Computed values

crystal & case & theory & remark & E$_{TS}$ relative to the gas-phase reactant [eV] \\
\hline
the reaction Si2H6* → SiH3SiH2* + H* on Ru(0001) precovered with 5.9 O per nm² & 1.02 nm² cell & rev-vdW-DF2 & this method missed its lab check on clean surfaces' barriers & -3.93 \\